Q: What does r2SCAN give for BaSr4Ir [C2/m]?
A: The energy of formation is -0.09 eV per atom.

Q: What does r2SCAN give for SrCuHgF6 (strontium copper mercury fluoride) [No. 5]?
A: The energy of formation is -2.51 eV per atom.